Si(100)-(2×1), with one Cl on each dimer atom, etch step (*Si)SiCl3 + *Si-Cl → *Si-*Si + SiCl4(g), where the two that stay were already bonded before the step (SiCl4 leaving, with a neighbour's Cl; once the site has reacted with 2 Cl2; Ge in place of one of the site's Si neighbours), 1.18 nm² cell by HSE06-D3(BJ)//r2SCAN+rVV10 (remark: r2SCAN+rVV10 missed its lab check on barriers; includes the strain of a crowded layer; other bonds change too) => E_TS − E_intermediate 0.69 eV, reverse barrier from the adsorbed products 1.47 eV
Ge(110), with one H on each top Ge atom, etch step (*Ge)(*GeH)2GeH + NF2(g) → (*Ge)(*GeH)2Ge• + NHF2(g) (NF2• taking H), 1.36 nm² cell by HSE06-D3(BJ)//r2SCAN+rVV10 with a ωB97M-V cluster correction (remark: r2SCAN+rVV10 missed its lab check on barriers; semilocal DFT tends to lower or remove radicals' barriers) => E(TS) − E(adsorbed reactants) 0.50 eV, TS energy relative to isolated reactants 0.39 eV, reverse barrier from the adsorbed products 0.79 eV, overall activation energy (maximum energy rise from any state to any later state, desorption included) 0.50 eV
SiO₂(101) (α-cristobalite) with a surface hydroxyl density of 4.9 nm⁻² in the form of single silanols, etch step (*O)3Si(OH) + HF(g) + H2O(g) → (*O)3SiF + H2O(g) + H2O(g) (HF replacing OH, with H2O as the proton's relay), A = 1.63 nm² per surface cell by r2SCAN+rVV10 (remark: this method missed its lab check on barriers; a lower path may exist) => forward activation barrier starting from the adsorbed reactant 1.17 eV, transition state energy with respect to the separated reactants -0.31 eV, reverse barrier from the adsorbed products 1.19 eV, overall energy barrier, desorption included (largest energy rise from any state to any later state) 1.26 eV